First-principles data

PBE+U gives EuScCu12As7 [P-6, No. 174] a largest local spin magnetic moment μ_spin of 6.700 Bohr magnetons.
HSE06 gives thiospinel magnesium thiochromite (keeping the CdCr2S4 lattice) a largest local spin magnetic moment μ_spin of 3.091 Bohr magnetons.